Relaxed structures from a DFT study of atomic H adsorbed on Al/Sc-terminated Al3Sc(111) precovered with 10.3 H per nm²

They can include metastable forms and reference structures, such as a clean host or a free molecule. Learned potentials proposed many of the starting structures, and made any amorphous part.

A slab (Al84H21Sc28), relaxed in rev-vdW-DF2 with the first 56 atoms held:
133
Lattice="15.3199 0 0 -7.66 13.2674 0 0 0 22.5" pbc="T T F"
Sc 0 0 6
Al 7.66 0 6
Al 2.736 0.948 6
Al 10.396 0.948 6
Sc 5.471 1.895 6
Al 13.131 1.895 6
Al 0.547 2.843 6
Al 8.207 2.843 6
Al 3.283 3.791 6
Sc 10.943 3.791 6
Al -1.641 4.738 6
Al 6.019 4.738 6
Sc 1.094 5.686 6
Al 8.754 5.686 6
Al -3.83 6.634 6
Al 3.83 6.634 6
Al -1.094 7.581 6
Sc 6.566 7.581 6
Al 1.641 8.529 6
Al 9.301 8.529 6
Sc -3.283 9.477 6
Al 4.377 9.477 6
Al -0.547 10.424 6
Al 7.113 10.424 6
Al -5.471 11.372 6
Sc 2.189 11.372 6
Al -2.736 12.32 6
Al 4.924 12.32 6
Al 6.019 0.316 8.364
Al 13.678 0.316 8.364
Al 1.094 1.264 8.364
Sc 8.754 1.264 8.364
Al 3.83 2.211 8.364
Al 11.49 2.211 8.364
Sc -1.094 3.159 8.364
Al 6.566 3.159 8.364
Al 1.641 4.107 8.364
Al 9.301 4.107 8.364
Sc 4.377 5.054 8.364
Al 12.037 5.054 8.364
Al -0.547 6.002 8.364
Al 7.113 6.002 8.364
Al 2.189 6.95 8.364
Sc 9.848 6.95 8.364
Al -2.736 7.897 8.364
Al 4.924 7.897 8.364
Sc 0 8.845 8.364
Al 7.66 8.845 8.364
Al -4.924 9.793 8.364
Al 2.736 9.793 8.364
Al -2.189 10.74 8.364
Sc 5.471 10.74 8.364
Al 0.547 11.688 8.364
Al 8.207 11.688 8.364
Sc -4.377 12.636 8.364
Al 3.283 12.636 8.364
Al 4.391 0.647 10.742
Sc 12.038 0.634 10.733
Al -0.539 1.563 10.745
Al 7.095 1.585 10.744
Sc 2.19 2.529 10.733
Al 9.862 2.543 10.742
Al 4.933 3.458 10.745
Al 12.566 3.48 10.744
Al 0.014 4.438 10.742
Sc 7.661 4.425 10.733
Al 2.718 5.375 10.744
Al 10.404 5.354 10.745
Sc -2.188 6.32 10.733
Al 5.485 6.333 10.742
Al 0.556 7.249 10.745
Al 8.189 7.271 10.744
Al -4.363 8.229 10.742
Sc 3.284 8.216 10.733
Al 6.027 9.145 10.745
Al -1.659 9.166 10.744
Al 1.108 10.124 10.742
Sc 8.755 10.111 10.733
Al -3.822 11.04 10.745
Al 3.812 11.062 10.744
Sc -1.093 12.006 10.733
Al 6.579 12.019 10.742
Al 1.65 12.935 10.745
Al -6.037 12.957 10.744
Sc 0.001 0.003 13.145
Al 7.68 0.026 13.118
Al 2.748 0.92 13.121
Al 10.361 0.958 13.121
Sc 5.472 1.899 13.145
Al 13.152 1.921 13.119
Al 8.219 2.816 13.119
Al 0.513 2.854 13.12
Al 3.304 3.817 13.118
Sc 10.943 3.794 13.145
Al -1.629 4.711 13.12
Al 5.985 4.749 13.12
Sc 1.095 5.689 13.145
Al 8.775 5.712 13.119
Al 3.843 6.607 13.12
Al 11.456 6.644 13.119
Al -1.073 7.607 13.118
Sc 6.567 7.585 13.145
Al 1.608 8.54 13.12
Al 9.314 8.502 13.12
Sc -3.282 9.48 13.145
Al 4.398 9.503 13.118
Al -0.535 10.398 13.12
Al 7.079 10.435 13.121
Al -5.45 11.398 13.117
Sc 2.189 11.375 13.145
Al -2.77 12.33 13.12
Al 4.936 12.293 13.118
H 6.069 0.183 14.158
H 13.538 0.351 14.161
H 1.186 1.383 14.158
H 11.54 2.078 14.159
H 3.69 2.25 14.162
H 6.66 3.276 14.157
H 1.692 3.974 14.158
H 9.161 4.143 14.162
H 12.13 5.172 14.157
H 7.162 5.869 14.158
H -0.687 6.04 14.162
H 2.281 7.068 14.157
H -2.687 7.764 14.158
H 4.785 7.935 14.162
H 7.754 8.962 14.157
H 2.786 9.66 14.158
H -5.063 9.833 14.161
H -2.095 10.858 14.157
H 8.259 11.556 14.158
H 0.407 11.725 14.162
H 3.378 12.751 14.157

A slab (Al84H21Sc28), relaxed in rev-vdW-DF2 with the first 56 atoms held:
133
Lattice="15.3199 0 0 -7.66 13.2674 0 0 0 22.5" pbc="T T F"
Sc 0 0 6
Al 7.66 0 6
Al 2.736 0.948 6
Al 10.396 0.948 6
Sc 5.471 1.895 6
Al 13.131 1.895 6
Al 0.547 2.843 6
Al 8.207 2.843 6
Al 3.283 3.791 6
Sc 10.943 3.791 6
Al -1.641 4.738 6
Al 6.019 4.738 6
Sc 1.094 5.686 6
Al 8.754 5.686 6
Al -3.83 6.634 6
Al 3.83 6.634 6
Al -1.094 7.581 6
Sc 6.566 7.581 6
Al 1.641 8.529 6
Al 9.301 8.529 6
Sc -3.283 9.477 6
Al 4.377 9.477 6
Al -0.547 10.424 6
Al 7.113 10.424 6
Al -5.471 11.372 6
Sc 2.189 11.372 6
Al -2.736 12.32 6
Al 4.924 12.32 6
Al 6.019 0.316 8.364
Al 13.678 0.316 8.364
Al 1.094 1.264 8.364
Sc 8.754 1.264 8.364
Al 3.83 2.211 8.364
Al 11.49 2.211 8.364
Sc -1.094 3.159 8.364
Al 6.566 3.159 8.364
Al 1.641 4.107 8.364
Al 9.301 4.107 8.364
Sc 4.377 5.054 8.364
Al 12.037 5.054 8.364
Al -0.547 6.002 8.364
Al 7.113 6.002 8.364
Al 2.189 6.95 8.364
Sc 9.848 6.95 8.364
Al -2.736 7.897 8.364
Al 4.924 7.897 8.364
Sc 0 8.845 8.364
Al 7.66 8.845 8.364
Al -4.924 9.793 8.364
Al 2.736 9.793 8.364
Al -2.189 10.74 8.364
Sc 5.471 10.74 8.364
Al 0.547 11.688 8.364
Al 8.207 11.688 8.364
Sc -4.377 12.636 8.364
Al 3.283 12.636 8.364
Sc 12.035 0.63 10.734
Al 4.391 0.652 10.744
Al -0.542 1.559 10.737
Al 7.099 1.585 10.747
Al 9.865 2.544 10.739
Al 4.934 3.455 10.748
Al 0.015 4.441 10.734
Sc 7.661 4.427 10.743
Al 10.412 5.348 10.738
Sc -2.181 6.32 10.732
Al 5.498 6.345 10.726
Al 8.193 7.268 10.736
Al -4.357 8.217 10.742
Sc 3.289 8.229 10.713
Al -1.657 9.165 10.737
Al 6.033 9.152 10.741
Al 1.105 10.125 10.742
Sc 8.759 10.1 10.711
Al -3.815 11.026 10.733
Al 3.81 11.065 10.737
Sc -1.1 12.007 10.738
Al 6.588 12.022 10.747
Al 1.647 12.936 10.744
Sc 2.186 2.531 10.777
Al 12.585 3.476 10.753
Al 2.736 5.373 10.769
Al 0.565 7.246 10.753
Al -6.019 12.954 10.768
Al 7.681 0.023 13.122
Al 10.358 0.96 13.122
Sc 5.484 1.895 13.149
Al 13.16 1.902 13.125
Al 8.225 2.814 13.126
Al 0.446 2.862 13.06
Sc 10.948 3.792 13.143
Al -1.61 4.722 13.125
Al 5.961 4.758 13.129
Al 8.787 5.717 13.132
Al 11.464 6.634 13.113
Al 3.87 6.669 13.063
Al -1.062 7.608 13.124
Sc 6.585 7.588 13.133
Al 1.628 8.54 13.098
Al 9.318 8.498 13.094
Sc -3.268 9.464 13.138
Al 4.399 9.51 13.096
Al -0.536 10.388 13.122
Al 7.099 10.432 13.093
Al -5.446 11.337 13.066
Sc 2.187 11.378 13.141
Al -2.792 12.327 13.126
Al 4.939 12.287 13.127
Al 2.753 0.917 13.18
Al 3.309 3.812 13.182
Sc 1.128 5.688 13.165
Sc -7.633 13.255 13.164
H 2.327 7.083 14.131
H 4.813 7.989 14.148
H 7.732 8.986 14.143
H 2.762 9.654 14.147
H -5.062 9.778 14.146
H 8.292 11.524 14.133
H 6.096 0.185 14.156
H 13.536 0.307 14.167
H 11.586 2.093 14.161
H 3.737 2.231 14.177
H 6.68 3.268 14.154
H 9.163 4.142 14.163
H 12.173 5.134 14.157
H 7.175 5.874 14.156
H -0.663 6.089 14.17
H -2.731 7.736 14.157
H -2.107 10.864 14.154
H 0.4 11.704 14.159
H 3.361 12.767 14.156
H 1.478 0.843 14.351
H 2.204 4.406 14.369

A slab (Al84H21Sc28), relaxed in rev-vdW-DF2 with the first 56 atoms held:
133
Lattice="15.3199 0 0 -7.66 13.2674 0 0 0 22.5" pbc="T T F"
Sc 0 0 6
Al 7.66 0 6
Al 2.736 0.948 6
Al 10.396 0.948 6
Sc 5.471 1.895 6
Al 13.131 1.895 6
Al 0.547 2.843 6
Al 8.207 2.843 6
Al 3.283 3.791 6
Sc 10.943 3.791 6
Al -1.641 4.738 6
Al 6.019 4.738 6
Sc 1.094 5.686 6
Al 8.754 5.686 6
Al -3.83 6.634 6
Al 3.83 6.634 6
Al -1.094 7.581 6
Sc 6.566 7.581 6
Al 1.641 8.529 6
Al 9.301 8.529 6
Sc -3.283 9.477 6
Al 4.377 9.477 6
Al -0.547 10.424 6
Al 7.113 10.424 6
Al -5.471 11.372 6
Sc 2.189 11.372 6
Al -2.736 12.32 6
Al 4.924 12.32 6
Al 6.019 0.316 8.364
Al 13.678 0.316 8.364
Al 1.094 1.264 8.364
Sc 8.754 1.264 8.364
Al 3.83 2.211 8.364
Al 11.49 2.211 8.364
Sc -1.094 3.159 8.364
Al 6.566 3.159 8.364
Al 1.641 4.107 8.364
Al 9.301 4.107 8.364
Sc 4.377 5.054 8.364
Al 12.037 5.054 8.364
Al -0.547 6.002 8.364
Al 7.113 6.002 8.364
Al 2.189 6.95 8.364
Sc 9.848 6.95 8.364
Al -2.736 7.897 8.364
Al 4.924 7.897 8.364
Sc 0 8.845 8.364
Al 7.66 8.845 8.364
Al -4.924 9.793 8.364
Al 2.736 9.793 8.364
Al -2.189 10.74 8.364
Sc 5.471 10.74 8.364
Al 0.547 11.688 8.364
Al 8.207 11.688 8.364
Sc -4.377 12.636 8.364
Al 3.283 12.636 8.364
Al 4.399 0.643 10.723
Sc 12.002 0.639 10.677
Al 7.096 1.586 10.735
Al 9.848 2.556 10.734
Al 4.929 3.453 10.737
Al 12.555 3.486 10.729
Al 0.016 4.439 10.736
Sc 7.662 4.436 10.736
Al 10.4 5.367 10.738
Sc -2.189 6.314 10.734
Al 5.474 6.322 10.741
Al 0.558 7.25 10.747
Sc 3.298 8.225 10.738
Al 6.031 9.146 10.737
Al -1.658 9.16 10.74
Al 1.112 10.12 10.733
Al -3.81 11.037 10.721
Al 3.805 11.063 10.727
Sc -1.089 12 10.724
Al 1.637 12.933 10.734
Al -6.022 12.957 10.737
Al -0.556 1.562 10.788
Sc 2.174 2.52 10.774
Al 2.718 5.368 10.751
Al 8.197 7.285 10.752
Al -4.394 8.226 10.781
Sc 8.752 10.135 10.773
Al 6.568 12.007 10.81
Al 13.077 1.889 13.014
Al 4.89 12.352 13.023
Al 7.685 0.025 13.108
Al 2.833 0.97 13.067
Al 10.359 0.962 13.079
Sc 5.5 1.902 13.145
Al 8.227 2.819 13.113
Sc 10.927 3.813 13.136
Al -1.619 4.682 13.116
Al 5.983 4.741 13.115
Sc 1.094 5.697 13.146
Al 8.784 5.746 13.149
Al 3.836 6.615 13.112
Al 11.454 6.649 13.123
Sc 6.533 7.549 13.136
Al -1.069 7.596 13.112
Al 1.612 8.549 13.114
Sc -3.255 9.474 13.149
Al 4.452 9.548 13.14
Al -0.526 10.385 13.121
Al -5.375 11.338 13.079
Sc 2.182 11.372 13.132
Al -2.738 12.33 13.071
Sc 0.06 0.005 13.239
Al 0.507 2.873 13.173
Al 3.328 3.84 13.159
Al 9.271 8.509 13.238
Al 7.124 10.372 13.247
H 6.118 0.193 14.148
H 13.5 0.357 14.071
H 11.53 2.081 14.121
H 12.161 5.147 14.147
H 7.117 5.843 14.15
H 2.279 7.084 14.146
H 2.835 9.674 14.146
H 0.413 11.748 14.145
H 3.353 12.778 14.123
H -5.766 12.927 14.051
H 3.743 2.255 14.186
H 6.676 3.28 14.15
H 1.78 4.036 14.176
H 9.15 4.143 14.158
H -0.672 6.104 14.16
H -2.706 7.744 14.154
H 4.76 7.847 14.154
H -4.995 9.841 14.204
H -2.033 10.816 14.155
H 0.44 1.679 14.403
H 7.44 11.591 14.414

A slab (Al84H21Sc28), relaxed in rev-vdW-DF2 with the first 56 atoms held:
133
Lattice="15.3199 0 0 -7.66 13.2674 0 0 0 22.5" pbc="T T F"
Sc 0 0 6
Al 7.66 0 6
Al 2.736 0.948 6
Al 10.396 0.948 6
Sc 5.471 1.895 6
Al 13.131 1.895 6
Al 0.547 2.843 6
Al 8.207 2.843 6
Al 3.283 3.791 6
Sc 10.943 3.791 6
Al -1.641 4.738 6
Al 6.019 4.738 6
Sc 1.094 5.686 6
Al 8.754 5.686 6
Al -3.83 6.634 6
Al 3.83 6.634 6
Al -1.094 7.581 6
Sc 6.566 7.581 6
Al 1.641 8.529 6
Al 9.301 8.529 6
Sc -3.283 9.477 6
Al 4.377 9.477 6
Al -0.547 10.424 6
Al 7.113 10.424 6
Al -5.471 11.372 6
Sc 2.189 11.372 6
Al -2.736 12.32 6
Al 4.924 12.32 6
Al 6.019 0.316 8.364
Al 13.678 0.316 8.364
Al 1.094 1.264 8.364
Sc 8.754 1.264 8.364
Al 3.83 2.211 8.364
Al 11.49 2.211 8.364
Sc -1.094 3.159 8.364
Al 6.566 3.159 8.364
Al 1.641 4.107 8.364
Al 9.301 4.107 8.364
Sc 4.377 5.054 8.364
Al 12.037 5.054 8.364
Al -0.547 6.002 8.364
Al 7.113 6.002 8.364
Al 2.189 6.95 8.364
Sc 9.848 6.95 8.364
Al -2.736 7.897 8.364
Al 4.924 7.897 8.364
Sc 0 8.845 8.364
Al 7.66 8.845 8.364
Al -4.924 9.793 8.364
Al 2.736 9.793 8.364
Al -2.189 10.74 8.364
Sc 5.471 10.74 8.364
Al 0.547 11.688 8.364
Al 8.207 11.688 8.364
Sc -4.377 12.636 8.364
Al 3.283 12.636 8.364
Al 7.092 1.584 10.738
Sc 2.216 2.54 10.689
Al 9.866 2.537 10.749
Al 4.934 3.454 10.742
Al 12.559 3.491 10.727
Sc 7.652 4.421 10.729
Al 0.023 4.457 10.72
Al 2.724 5.389 10.74
Al 10.4 5.354 10.734
Sc -2.183 6.326 10.741
Al 5.48 6.332 10.73
Al 0.554 7.259 10.733
Al 8.186 7.254 10.734
Al -4.368 8.212 10.738
Sc 3.28 8.224 10.733
Al 6.027 9.13 10.721
Al -1.655 9.171 10.743
Sc 8.778 10.09 10.697
Al -3.822 11.046 10.74
Al 3.791 11.06 10.729
Sc -1.1 12.015 10.732
Al 4.387 0.618 10.772
Sc 12.066 0.63 10.792
Al -0.534 1.582 10.793
Al 1.072 10.119 10.775
Al 6.575 12.002 10.79
Al 1.652 12.941 10.751
Al -6.063 12.961 10.789
Al 0.605 2.89 13.013
Al 7.144 10.368 13.012
Al 7.674 0.051 13.14
Al 2.732 0.941 13.08
Sc 5.476 1.904 13.142
Al 13.102 2.006 13.144
Al 8.206 2.825 13.107
Al 3.301 3.813 13.083
Sc 10.922 3.82 13.14
Al -1.628 4.702 13.106
Al 5.969 4.75 13.118
Sc 1.095 5.719 13.134
Al 8.762 5.713 13.102
Al 3.84 6.613 13.117
Al 11.443 6.637 13.123
Sc 6.551 7.564 13.133
Al 9.301 8.494 13.091
Al 1.589 8.555 13.12
Sc -3.316 9.441 13.13
Al 4.397 9.518 13.103
Al -5.467 11.39 13.102
Sc 2.149 11.377 13.146
Al 4.851 12.241 13.146
Al 10.337 0.971 13.159
Al -1.06 7.646 13.158
Al -0.616 10.43 13.184
Al -2.775 12.286 13.189
Sc 15.167 0.033 13.293
H 1.23 1.375 14.11
H 3.684 2.258 14.133
H 1.723 3.999 14.131
H 7.193 5.876 14.149
H -2.718 7.741 14.144
H 7.758 8.935 14.13
H -5.096 9.768 14.134
H 8.328 11.565 14.132
H 6.094 0.22 14.164
H 11.387 2.11 14.184
H 6.642 3.29 14.152
H 9.139 4.131 14.152
H 12.074 5.218 14.153
H -0.697 6.034 14.156
H 2.334 7.029 14.151
H 4.785 7.971 14.154
H 2.677 9.636 14.157
H 0.4 11.779 14.172
H 3.239 12.778 14.186
H 14.081 1.372 14.374
H 6.011 12.443 14.367

A slab (Al84H22Sc28), relaxed in rev-vdW-DF2 with the first 56 atoms held:
134
Lattice="15.3199 0 0 -7.66 13.2674 0 0 0 22.5" pbc="T T F"
Sc 0 0 6
Al 7.66 0 6
Al 2.736 0.948 6
Al 10.396 0.948 6
Sc 5.471 1.895 6
Al 13.131 1.895 6
Al 0.547 2.843 6
Al 8.207 2.843 6
Al 3.283 3.791 6
Sc 10.943 3.791 6
Al -1.641 4.738 6
Al 6.019 4.738 6
Sc 1.094 5.686 6
Al 8.754 5.686 6
Al -3.83 6.634 6
Al 3.83 6.634 6
Al -1.094 7.581 6
Sc 6.566 7.581 6
Al 1.641 8.529 6
Al 9.301 8.529 6
Sc -3.283 9.477 6
Al 4.377 9.477 6
Al -0.547 10.424 6
Al 7.113 10.424 6
Al -5.471 11.372 6
Sc 2.189 11.372 6
Al -2.736 12.32 6
Al 4.924 12.32 6
Al 6.019 0.316 8.364
Al 13.678 0.316 8.364
Al 1.094 1.264 8.364
Sc 8.754 1.264 8.364
Al 3.83 2.211 8.364
Al 11.49 2.211 8.364
Sc -1.094 3.159 8.364
Al 6.566 3.159 8.364
Al 1.641 4.107 8.364
Al 9.301 4.107 8.364
Sc 4.377 5.054 8.364
Al 12.037 5.054 8.364
Al -0.547 6.002 8.364
Al 7.113 6.002 8.364
Al 2.189 6.95 8.364
Sc 9.848 6.95 8.364
Al -2.736 7.897 8.364
Al 4.924 7.897 8.364
Sc 0 8.845 8.364
Al 7.66 8.845 8.364
Al -4.924 9.793 8.364
Al 2.736 9.793 8.364
Al -2.189 10.74 8.364
Sc 5.471 10.74 8.364
Al 0.547 11.688 8.364
Al 8.207 11.688 8.364
Sc -4.377 12.636 8.364
Al 3.283 12.636 8.364
Al 4.388 0.648 10.74
Sc 12.048 0.661 10.694
Al -0.527 1.572 10.739
Al 7.099 1.583 10.739
Sc 2.197 2.528 10.733
Al 9.861 2.539 10.739
Al 4.936 3.456 10.739
Al 12.565 3.487 10.74
Al 0.014 4.435 10.737
Sc 7.663 4.413 10.732
Al 10.404 5.352 10.741
Sc -2.189 6.322 10.739
Al 0.552 7.237 10.731
Al 8.196 7.264 10.745
Al -4.367 8.226 10.732
Al 6.037 9.132 10.729
Al -1.677 9.165 10.721
Sc 8.749 10.109 10.735
Al -3.836 11.039 10.74
Sc -1.115 12.02 10.694
Al 6.591 12.03 10.721
Al -6.037 12.956 10.733
Al 2.724 5.381 10.755
Al 5.48 6.332 10.752
Sc 3.277 8.238 10.794
Al 1.092 10.114 10.792
Al 3.83 11.065 10.794
Al 1.662 12.902 10.788
Al -0.612 10.452 13.015
Al 4.957 12.384 13.019
Sc 0.019 0.005 13.136
Al 2.751 0.911 13.119
Al 10.39 0.933 13.078
Sc 5.475 1.889 13.137
Al 13.149 1.926 13.093
Al 0.517 2.843 13.108
Al 8.231 2.781 13.113
Al 3.314 3.8 13.119
Sc 10.945 3.796 13.14
Al -1.631 4.705 13.13
Al 5.996 4.723 13.115
Sc 1.086 5.652 13.148
Al 8.781 5.688 13.11
Al 11.444 6.647 13.132
Al -1.065 7.613 13.109
Sc 6.597 7.556 13.144
Al 1.57 8.443 13.144
Al 9.317 8.493 13.121
Al 4.487 9.449 13.147
Sc -3.304 9.473 13.135
Al 7.067 10.429 13.107
Al -5.452 11.403 13.121
Al -2.764 12.329 13.089
Al 0.019 13.254 13.08
Al 3.855 6.572 13.166
Sc 2.244 11.219 13.29
H 6.053 0.164 14.136
H 13.551 0.378 14.138
H 11.544 2.072 14.135
H -2.126 10.868 14.134
H 0.398 11.756 14.123
H 3.372 12.779 14.116
H 1.163 1.402 14.154
H 3.692 2.218 14.16
H 6.677 3.246 14.15
H 1.716 3.955 14.154
H 9.16 4.109 14.153
H 12.126 5.174 14.153
H 7.18 5.841 14.158
H -0.705 5.958 14.164
H 2.328 6.925 14.184
H -2.67 7.77 14.155
H 4.837 7.78 14.193
H 7.83 8.889 14.16
H -5.059 9.887 14.158
H 8.225 11.541 14.152
H 1.614 9.616 14.367
H 3.729 10.343 14.37

A slab (Al84H22Sc28), relaxed in rev-vdW-DF2 with the first 56 atoms held:
134
Lattice="15.3199 0 0 -7.66 13.2674 0 0 0 22.5" pbc="T T F"
Sc 0 0 6
Al 7.66 0 6
Al 2.736 0.948 6
Al 10.396 0.948 6
Sc 5.471 1.895 6
Al 13.131 1.895 6
Al 0.547 2.843 6
Al 8.207 2.843 6
Al 3.283 3.791 6
Sc 10.943 3.791 6
Al -1.641 4.738 6
Al 6.019 4.738 6
Sc 1.094 5.686 6
Al 8.754 5.686 6
Al -3.83 6.634 6
Al 3.83 6.634 6
Al -1.094 7.581 6
Sc 6.566 7.581 6
Al 1.641 8.529 6
Al 9.301 8.529 6
Sc -3.283 9.477 6
Al 4.377 9.477 6
Al -0.547 10.424 6
Al 7.113 10.424 6
Al -5.471 11.372 6
Sc 2.189 11.372 6
Al -2.736 12.32 6
Al 4.924 12.32 6
Al 6.019 0.316 8.364
Al 13.678 0.316 8.364
Al 1.094 1.264 8.364
Sc 8.754 1.264 8.364
Al 3.83 2.211 8.364
Al 11.49 2.211 8.364
Sc -1.094 3.159 8.364
Al 6.566 3.159 8.364
Al 1.641 4.107 8.364
Al 9.301 4.107 8.364
Sc 4.377 5.054 8.364
Al 12.037 5.054 8.364
Al -0.547 6.002 8.364
Al 7.113 6.002 8.364
Al 2.189 6.95 8.364
Sc 9.848 6.95 8.364
Al -2.736 7.897 8.364
Al 4.924 7.897 8.364
Sc 0 8.845 8.364
Al 7.66 8.845 8.364
Al -4.924 9.793 8.364
Al 2.736 9.793 8.364
Al -2.189 10.74 8.364
Sc 5.471 10.74 8.364
Al 0.547 11.688 8.364
Al 8.207 11.688 8.364
Sc -4.377 12.636 8.364
Al 3.283 12.636 8.364
Al 4.396 0.645 10.742
Al 7.095 1.597 10.726
Sc 2.187 2.527 10.728
Al 9.858 2.554 10.725
Al 4.933 3.458 10.738
Al 12.562 3.478 10.742
Al 0.01 4.434 10.734
Sc 7.664 4.431 10.729
Al 2.716 5.359 10.736
Al 10.407 5.363 10.742
Sc -2.179 6.325 10.741
Al 5.495 6.323 10.732
Al 0.556 7.238 10.728
Al 8.192 7.274 10.734
Al -4.365 8.23 10.745
Sc 3.296 8.176 10.674
Al 6.03 9.137 10.729
Al -1.662 9.167 10.739
Sc 8.745 10.115 10.739
Al 6.579 12.022 10.733
Al 1.644 12.948 10.738
Al -6.039 12.957 10.746
Sc 12.027 0.617 10.773
Al -0.551 1.565 10.759
Al 1.114 10.111 10.787
Al -3.819 11.046 10.757
Al 3.813 11.046 10.79
Sc -1.077 12 10.774
Al 1.677 8.493 13.015
Al 4.369 9.423 13.014
Sc -0.001 0.005 13.147
Al 7.595 0.077 13.069
Al 2.737 0.928 13.111
Al 10.397 1.05 13.068
Al 8.21 2.839 13.077
Al 0.518 2.859 13.108
Al 3.296 3.816 13.107
Sc 10.947 3.826 13.148
Al -1.62 4.713 13.132
Al 5.984 4.749 13.116
Sc 1.09 5.677 13.132
Al 8.782 5.723 13.126
Al 3.843 6.602 13.075
Al 11.464 6.658 13.117
Al -1.048 7.643 13.123
Sc 6.578 7.574 13.132
Al 9.305 8.5 13.12
Sc -3.294 9.48 13.149
Al 7.034 10.447 13.125
Al -5.468 11.4 13.123
Sc 5.454 1.918 13.151
Al 13.161 1.943 13.158
Al -0.55 10.391 13.174
Sc 2.168 11.427 13.242
Al -2.804 12.341 13.161
Al 4.946 12.292 13.172
H 1.56 13.195 14.044
H 7.14 5.86 14.147
H 2.307 7.044 14.122
H 4.779 7.911 14.125
H 2.795 9.623 14.071
H 6.012 0.215 14.186
H 13.593 0.477 14.191
H 1.174 1.394 14.152
H 11.532 2.131 14.189
H 3.671 2.248 14.159
H 6.619 3.318 14.152
H 1.721 3.986 14.152
H 9.175 4.219 14.165
H 12.151 5.182 14.159
H -0.676 6.068 14.159
H -2.728 7.752 14.155
H 7.712 8.99 14.15
H -5.082 9.817 14.159
H -2.192 10.902 14.176
H 8.304 11.577 14.162
H 0.526 10.916 14.405
H 3.775 12.053 14.403

A slab (Al84H22Sc28), relaxed in rev-vdW-DF2 with the first 56 atoms held:
134
Lattice="15.3199 0 0 -7.66 13.2674 0 0 0 22.5" pbc="T T F"
Sc 0 0 6
Al 7.66 0 6
Al 2.736 0.948 6
Al 10.396 0.948 6
Sc 5.471 1.895 6
Al 13.131 1.895 6
Al 0.547 2.843 6
Al 8.207 2.843 6
Al 3.283 3.791 6
Sc 10.943 3.791 6
Al -1.641 4.738 6
Al 6.019 4.738 6
Sc 1.094 5.686 6
Al 8.754 5.686 6
Al -3.83 6.634 6
Al 3.83 6.634 6
Al -1.094 7.581 6
Sc 6.566 7.581 6
Al 1.641 8.529 6
Al 9.301 8.529 6
Sc -3.283 9.477 6
Al 4.377 9.477 6
Al -0.547 10.424 6
Al 7.113 10.424 6
Al -5.471 11.372 6
Sc 2.189 11.372 6
Al -2.736 12.32 6
Al 4.924 12.32 6
Al 6.019 0.316 8.364
Al 13.678 0.316 8.364
Al 1.094 1.264 8.364
Sc 8.754 1.264 8.364
Al 3.83 2.211 8.364
Al 11.49 2.211 8.364
Sc -1.094 3.159 8.364
Al 6.566 3.159 8.364
Al 1.641 4.107 8.364
Al 9.301 4.107 8.364
Sc 4.377 5.054 8.364
Al 12.037 5.054 8.364
Al -0.547 6.002 8.364
Al 7.113 6.002 8.364
Al 2.189 6.95 8.364
Sc 9.848 6.95 8.364
Al -2.736 7.897 8.364
Al 4.924 7.897 8.364
Sc 0 8.845 8.364
Al 7.66 8.845 8.364
Al -4.924 9.793 8.364
Al 2.736 9.793 8.364
Al -2.189 10.74 8.364
Sc 5.471 10.74 8.364
Al 0.547 11.688 8.364
Al 8.207 11.688 8.364
Sc -4.377 12.636 8.364
Al 3.283 12.636 8.364
Sc 12.043 0.631 10.738
Al 4.392 0.65 10.737
Al -0.536 1.576 10.749
Al 7.096 1.582 10.742
Sc 2.201 2.537 10.731
Al 9.869 2.53 10.739
Al 4.933 3.462 10.739
Al 12.568 3.478 10.732
Al 0.016 4.437 10.739
Sc 7.66 4.399 10.69
Al 10.412 5.341 10.723
Al 2.722 5.376 10.741
Sc -2.187 6.317 10.741
Al 0.55 7.244 10.74
Al -4.352 8.233 10.729
Sc 3.254 8.21 10.692
Al -1.655 9.168 10.741
Al 1.095 10.131 10.737
Al 3.798 11.068 10.724
Sc -1.094 12.015 10.732
Al 6.587 12.035 10.724
Al 1.651 12.936 10.731
Al 5.507 6.362 10.786
Al 8.204 7.263 10.796
Al 6.015 9.16 10.796
Sc 8.74 10.094 10.8
Al -3.828 11.043 10.757
Al -6.034 12.953 10.753
Al 8.762 5.621 13.012
Al 4.308 9.477 13.012
Sc 0.009 0.044 13.146
Al 7.688 0.036 13.12
Al 2.764 0.942 13.114
Al 10.355 0.953 13.125
Sc 5.477 1.906 13.135
Al 13.159 1.933 13.128
Al 8.214 2.825 13.083
Al 0.536 2.871 13.102
Al 3.329 3.845 13.111
Sc 10.959 3.779 13.135
Al -1.625 4.693 13.135
Al 6.023 4.765 13.075
Sc 1.093 5.691 13.139
Al 3.85 6.648 13.075
Al 11.449 6.648 13.111
Al -1.064 7.61 13.132
Al 1.606 8.535 13.093
Sc -3.246 9.489 13.149
Al -0.528 10.408 13.107
Sc 2.175 11.391 13.137
Al -2.759 12.347 13.115
Al 4.944 12.284 13.104
Al 9.418 8.51 13.151
Al 7.073 10.542 13.157
Al -5.427 11.428 13.171
Sc 6.677 7.715 13.298
H 6.682 3.271 14.132
H 1.726 3.992 14.148
H 9.164 4.111 14.136
H 7.136 5.843 14.116
H 2.287 7.073 14.132
H 4.759 7.9 14.12
H 2.754 9.657 14.133
H -2.089 10.886 14.149
H 6.095 0.202 14.155
H 13.582 0.497 14.181
H 1.202 1.413 14.153
H 11.471 2.052 14.156
H 3.705 2.271 14.155
H 12.105 5.19 14.155
H -0.689 6.02 14.156
H -2.597 7.793 14.164
H -4.96 9.947 14.193
H 0.395 11.679 14.159
H 8.361 11.678 14.196
H 3.409 12.726 14.151
H 8.38 7.975 14.378
H 6.694 9.435 14.382
